{"compound": "ZrNbSi2", "space_group": "Immm", "method": "DFT-PBEsol", "density of states within about 0.2 eV of the Fermi energy [states/eV per atom]": 0.452, "mean magnitude of the group velocity on the Fermi surface [10⁵ m/s]": 6.054}
{"compound": "LiMgPt4", "space_group": "P-6", "system": "+3.6% biaxial strain in the (0001) plane, other dimensions held", "method": "DFT-PBE", "density of states within about 0.2 eV of the Fermi energy [states/eV per atom]": 0.560, "strain energy [meV per atom]": 43.08, "average in-plane stress (tensile positive) [GPa]": 11.06}
{"compound": "Ru3Pd2Ge2Si3", "space_group": "Cmmm", "system": "at 1.5 GPa", "method": "DFT-PBEsol", "density of states within about 0.2 eV of the Fermi energy [states/eV per atom]": 0.310}
{"compound": "ZrSnS2Se2", "space_group": "Cm", "method": "DFT-PBE", "density of states within about 0.2 eV of the Fermi energy [states/eV per atom]": 0.151}
{"compound": "NbSnS3Se", "space_group": "P3m1", "method": "PBE+D3(BJ)", "density of states within about 0.2 eV of the Fermi energy [states/eV per atom]": 0.420}
{"compound": "LiAu3", "space_group": "Pm-3m", "method": "LDA (VWN)", "density of states within about 0.2 eV of the Fermi energy [states/eV per atom]": 0.306, "mean magnitude of the group velocity on the Fermi surface [10⁵ m/s]": 7.286}
{"compound": "Mn2CoPtNi4", "space_group": "Pmm2", "method": "DFT (LDA)", "density of states within about 0.2 eV of the Fermi energy [states/eV per atom]": 1.269, "electron spin polarization in an energy window around E_F [%]": 28.47, "maximum spin magnetic moment on a single atom [Bohr magnetons]": 3.025}
{"compound": "Cd5ZnP2BiAs", "space_group": "Amm2", "method": "DFT-PBE", "density of states within about 0.2 eV of the Fermi energy [states/eV per atom]": 0.090}
{"compound": "CuIn3", "space_group": "P4/mmm", "system": "on the lattice of AgIn3", "method": "DFT-PBEsol", "remark": "doubtful", "density of states within about 0.2 eV of the Fermi energy [states/eV per atom]": 0.444}
{"compound": "Li2Ag4PtNi", "space_group": "R-3m", "system": "on the lattice of Li2Mg4PtNi", "method": "DFT-PBE", "density of states within about 0.2 eV of the Fermi energy [states/eV per atom]": 0.376}
{"compound": "LiInPtSn", "space_group": "F-43m", "method": "DFT (r2SCAN)", "density of states within about 0.2 eV of the Fermi energy [states/eV per atom]": 0.240, "mean magnitude of the group velocity on the Fermi surface [10⁵ m/s]": 9.204}
{"compound": "TaV2N3", "space_group": "Cm", "method": "revTPSS", "density of states within about 0.2 eV of the Fermi energy [states/eV per atom]": 0.110}
{"compound": "GeSiSb2Cl2", "space_group": "Pmm2", "system": "on the lattice of GeSiAs2Cl2", "method": "DFT (LDA)", "remark": "doubtful", "density of states within about 0.2 eV of the Fermi energy [states/eV per atom]": 0.416}
{"compound": "Zr2InC MAX phase", "method": "DFT-PBEsol", "remark": "doubtful: the average over energy may be far from the value at the Fermi level itself, and can even change the other way", "density of states within about 0.2 eV of the Fermi energy [states/eV per atom]": 0.285}
{"compound": "WZrS3Se", "space_group": "P3m1", "system": "at 4 GPa", "method": "MS2", "density of states within about 0.2 eV of the Fermi energy [states/eV per atom]": 0.265}
{"compound": "hcp Zr", "method": "DFT (r2SCAN)", "density of states within about 0.2 eV of the Fermi energy [states/eV per atom]": 0.843}
{"compound": "MoGa", "space_group": "P213", "system": "on the lattice of MoSi", "method": "DFT-PBEsol", "density of states within about 0.2 eV of the Fermi energy [states/eV per atom]": 0.639}
{"compound": "Sn3Bi2", "space_group": "Pn-3m", "method": "DFT-PBE", "remark": "doubtful: the k-mesh, or the interpolation on it, may be too coarse", "density of states within about 0.2 eV of the Fermi energy [states/eV per atom]": 0.361}
{"compound": "CoIr", "space_group": "P63/mmc", "method": "DFT-PBEsol", "remark": "not the ground state", "density of states within about 0.2 eV of the Fermi energy [states/eV per atom]": 1.392, "mean magnitude of the group velocity on the Fermi surface [10⁵ m/s]": 3.052, "electron spin polarization in an energy window around E_F [%]": -16.59, "maximum spin magnetic moment on a single atom [Bohr magnetons]": 1.741}
{"compound": "Li2MgMnPd4", "space_group": "R-3m", "system": "-1.2% biaxial strain in the (0001) plane", "method": "DFT-PBE", "density of states within about 0.2 eV of the Fermi energy [states/eV per atom]": 0.235, "electron spin polarization in an energy window around E_F [%]": -4.57, "maximum spin magnetic moment on a single atom [Bohr magnetons]": 4.009}
{"compound": "LuReNiAl", "space_group": "F-43m", "method": "DFT (r2SCAN)", "density of states within about 0.2 eV of the Fermi energy [states/eV per atom]": 0.754}
{"compound": "ZrCd3", "space_group": "Pm-3m", "method": "DFT (r2SCAN)", "density of states within about 0.2 eV of the Fermi energy [states/eV per atom]": 0.762, "mean magnitude of the group velocity on the Fermi surface [10⁵ m/s]": 4.197}
{"compound": "HfTa4N5", "space_group": "I4/mmm", "system": "at 3 GPa", "method": "DFT-PBE", "density of states within about 0.2 eV of the Fermi energy [states/eV per atom]": 0.329}
{"compound": "Au8S", "space_group": "F-43m", "system": "at 2 GPa", "method": "DFT-PBEsol", "density of states within about 0.2 eV of the Fermi energy [states/eV per atom]": 0.137}